{"formula": "VMnNi2Sb2", "sg": "P-4m2", "case": "transition: Curie", "xc": "PBE linear response, mean field", "MFA Curie temperature from linear-response J_ij [K]": 784}